We ran HSE06 on interstitial O near the interface of HfO2 on Ge(001) (5.9 Å into the amorphous HfO2 from interface 1, the upper (001) face of Ge against HfO2, bonded to 3 Hf + 1 O at charge 0, bonded to 3 Hf at charge -2) (remark: one site in one model; one charge is only metastable; includes a wider rearrangement of the stack; the defect moves or rebonds away from this site; its depth differs with its charge; this method missed its lab check) and found that its Fermi level above the amorphous HfO₂ VBM at which charge states -1 and -2 have equal formation energy is 1.03 eV and its thermodynamic transition level (-1/-2), energy below the conduction band minimum of amorphous HfO₂ is 4.53 eV.
We ran PBEsol on the band of the scissor of SH2 bonded to Zn (3 modes per cell) at the reacting site before the step S-H* + HfCl4 → S-HfCl3* + HCl on one-third dissociated H₂S monolayer on zinc-blende ZnS(110) (one molecule per surface Zn, fragments SH and H) (1.2 nm² cell) and found that its harmonic band position averaged over modes with intensities as weights is 1097 1/cm.
When an interstitial N2 molecule in amorphous Ga-Zn oxide (Ga:Zn = 5:1) (at a site beside a void where it rests at charge 0 as an N2 molecule, with N bonded to no metal, and N bonded to no metal, Fermi level at the conduction band minimum, against N2 gas) is calculated with DD-PBE0 (remark: a learned potential made the glass; not checked against measurements; without dispersion; one site in one model), the ΔEf (charge 0) is 1.55 eV.
We ran r2SCAN on HSE06 geometries on a Pd atom occupying a Ga lattice site in GaN (gallium mononitride) (charge 0, spin 3/2, about C3v symmetry, nucleus: N with 4 Ga at 1.94 to 1.95 Å, 4.92 Å from the atom with the most spin, mean of 6 alike) (remark: in a test radical the isotropic part was over 25% off the all-electron value) and found that its ¹⁴N Fermi contact hyperfine constant is 1.32 MHz and its ¹⁴N dipolar HFCC A_dip (A∥ = A_iso + 2A_dip) is 0.36 MHz.
We ran r2SCAN + T-matrix and Boltzmann transport on Ir on Ga's site in zinc-blende GaAs [F-43m] (charge +1, 1 unpaired electron, no free-carrier scattering, 1e20 defects/cm³) (remark: this method missed its lab check on dopants that give free carriers; the defect's scattering is probably a little low; leaves out scattering by the defect's spin or reorientation; rough, as its electronic state depends on the k-points) and found that its mean phonon-defect scattering rate τ⁻¹ at 0.5 THz from the force-constant perturbation VK alone is 0.57 ns⁻¹, its mean phonon-defect scattering rate τ⁻¹ at 1 THz from the force-constant perturbation VK alone is 30 ns⁻¹, its mean phonon-defect scattering rate τ⁻¹ at 1.5 THz from the force-constant perturbation VK alone is 170 ns⁻¹, its mean phonon-defect scattering rate τ⁻¹ at 2 THz from the force-constant perturbation VK alone is 50 ns⁻¹, its mean phonon-defect scattering rate τ⁻¹ at 3 THz from the force-constant perturbation VK alone is 52 ns⁻¹ and its mean phonon-defect scattering rate τ⁻¹ at 4 THz from the force-constant perturbation VK alone is 8.8 ns⁻¹.
We ran BEEF-vdW on rev-vdW-DF2 geometries on an ordered monolayer of the alkyne C8H6 (R-C≡CH → RCC* + ½ H2, R = phenyl) on pristine Co(0001) (3.81 molecules per nm², 2 per cell) (remark: this kind of calculation missed its lab check; such changes were mostly too negative) and found that its ΔΦ is -0.96 eV.
We ran r2SCAN+rVV10 on a bilayer of α-In2Se3-type In2Te3 (fourfold side down) with its upper layer shifted 1/6 of the cell's long diagonal from AbBcA AbBcA stacking (sites lettered from the bottom, anions in capitals, AbBcA BcCaB is at 1/3) (remark: not checked against measurements; rough, as the gap is nearly or fully closed; a layer's own planes slip at some shifts, so it may keep its form only by symmetry) and found that its stacking energy relative to AbBcA BcCaB is 61.10 meV per unit cell, its perpendicular distance between facing atomic planes of neighbouring layers is 3.530 Å and its change in electrostatic potential from the bottom vacuum to the top vacuum is -1783.5 mV.
We ran r2SCAN on an Al atom occupying a Ge lattice site next to a N atom occupying an O lattice site in α-quartz germanium(IV) oxide (in its lowest form at each charge) (remark: not checked against measurements) and found that its relaxation volume in charge state 0 is 8.2 Å^3.
We ran HISS on interstitial H near the interface of HfSiO4 on Si(001) (3.7 Å into the Si from interface 1, the upper (001) face of Si against HfSiO4, bonded to 2 Si at charge +1, bonded to 1 Si at charge -1) (remark: one site in one model; its depth differs with its charge; the same calculation in HSE06 missed its lab check) and found that its effective electron correlation energy, U_eff, of the defect in charge state 0 is -0.74 eV.
When the reaction Cr(acac)2* + F* → Cr vacancy + CrF(acac)2(g) at a top Cr atom (originally bonded to 5 F) on CrF₃(011̄2) at its fivefold site (1.27 nm² cell) is calculated with rev-vdW-DF2//r2SCAN+rVV10 (remark: not checked against measurements; a state may be metastable; crowded by its periodic images; includes a rearrangement of the surface; its electronic state is in doubt), the energy change on desorption of the etch product is 5.33 eV.
When Fe substituting for Zn at the 180° domain wall on (213̄0) in wurtzite ZnO (an IDB* with a kink every 2½ cells, whose step moves those kinks, charge +1, one defect per 89 Å² of wall) is calculated with r2SCAN+rVV10 (remark: not checked against measurements; uncorrected for its images' field, which can attract the wall), the activation energy of the single wall step that crosses the defect, taken in the easier direction is 0.488 eV, the barrier to the wall stepping through the defect in the less favorable direction is 0.490 eV, the highest overall energy barrier for domain-wall motion past the defect in the easier direction is 0.569 eV and the highest overall energy barrier for domain-wall motion past the defect in the harder direction is 0.569 eV.
When an In atom (bonded to 5 O; 3.08 Å from the defect) at interstitial H (charge -1; as a hydroxyl; nearest metals Zn at 2.6 Å, In at 2.6 Å, Ga at 2.6 Å, Zn at 2.6 Å and Ga at 2.7 Å) in amorphous In-Ga-Zn-O (In:Ga:Zn = 5:1:3) is calculated with HSE06 on r2SCAN geometries (remark: such values missed their lab check, which had only other elements; a learned potential made the glass; it may ionize in a larger cell; metals trap two of the electrons, and in HSE06 such forms are almost never as stable as charge +1; includes a lasting rearrangement of the glass), the QCC C_Q for In-115 is -180 MHz.
We ran HSE06 on r2SCAN geometries on an In atom (bonded to 5 O; to 6 O without the defect; 2.18 Å from the defect) at an O vacancy with one H 3.5 Å away (charge -1; as H on metal; the missing O was bonded to 3 In and 1 Zn; the metals nearest to the vacant site are In at 1.9 Å, In at 2.2 Å, In at 2.2 Å, In at 2.4 Å and Zn at 2.9 Å) in amorphous In-Ga-Zn-O (In:Ga:Zn = 4:2:3) (remark: such values missed their lab check, which had only other elements; a learned potential made the glass; it may ionize in a larger cell; metals trap two of the electrons, and in HSE06 such forms are almost never as stable as charge +1) and found that its QCC C_Q for In-115 is 204 MHz.
We ran r2SCAN on a vacancy on the Si sublattice next to a F interstitial defect in 4H-carborundum [P6₃mc] (4H polytype, charge -3, Cs symmetry, atom: the defect's F, with 1 C as neighbours) and found that its highest single-atom vibrational wavenumber with all other atoms frozen is 696 1/cm, its single-atom vibrational frequency along the axis of intermediate stiffness with all other atoms frozen is 237 1/cm and its ν̃_E (softest axis, all other atoms fixed) is 195 1/cm.
When thermal atomic layer deposition of NiSi on the Ni/Si-terminated (111) surface of NiSi by sequential exposure to Ni(acac)2 and SiH₂I₂ (doses: 10 Pa for 2 s then 100 Pa for 10 s, with 5 s purges, acac: acetylacetonate) is calculated with a mean-field microkinetic model on optB88-vdW//rev-vdW-DF2 (worse than guessing on published processes) (remark: this model missed its lab check; growth from the precursor alone may be false; the model has no sink for the precursor's carbon, so any that stays limits growth; some by-products' volatility is assumed; saturation is unsure, as dense layers rebuild the surface; no growth of NiSi, with solid SiO2 favoured; that may be false, as this functional puts deposition too far uphill), the net growth per cycle of silicon at a deposition temperature of 300 °C is 0.035 atoms/nm².
We ran PBEsol ΔSCF on r2SCAN+rVV10 geometries on an N atom (bonded to 2 C and Zr) of intact adsorbed ZrCp(NMe2)3 on a-Al₂O₃ functionalized with OH at 7.2 groups/nm² (coverage 0.45 per nm²) (remark: not checked against measurements; one small patch, and a learned potential made the glass; the surface is metastable, as it has a lower form; at best metastable, as a reacted form is lower; a bond of the surface opens) and found that its N 1s core-level binding-energy shift relative to N bonded to 2 C and Zr in gaseous ZrCp(NMe2)3, averaged over 3 such atoms is 0.67 eV.